{"formula": "reaction of SnCl4 with SiH4 to form Sn(SiH3)Cl3 and HCl in the gas phase", "xc": "ωB97M-V//ωB97X-D3(BJ)", "remark": "not checked against measurements", "ΔH‡ (298 K, singlet path, vs. separated reactants) [kJ/mol]": 205.1}
{"formula": "gas-phase reaction Hf(CH3)2Cp2 + SiH(OSiH3)3 → Hf(Si(OSiH3)3)(CH3)2Cp + CpH", "case": "second reactant: a molecular model of a hydride; surface modeled: silica", "xc": "r2SCAN-D4//ωB97X-D3(BJ)", "remark": "not checked against measurements", "ΔH‡ (298 K, singlet path, vs. separated reactants) [kJ/mol]": 217.0}
{"formula": "gas-phase reaction Zr(NHEt)(NMe2)3 → Zr(NH2)(NMe2)3 + C2H4", "xc": "CCSD(T)//PBE0-D3(BJ)", "remark": "not checked against measurements", "enthalpy of activation at 298 K (one step) [kJ/mol]": 269.7}
{"formula": "the gas-phase reaction Ti(NEtMe)(OMe)3 → TiH(OMe)3 + MeN=CHMe", "xc": "r2SCAN-D4//PBE0-D3(BJ)", "remark": "not checked against measurements; the saddle lies below the separated products", "enthalpy of activation at 298 K (one step) [kJ/mol]": 172.8}